GaGd₃Sb₃ (Cmce) by PBE+U -> mean atomic volume 29.0 A^3/atom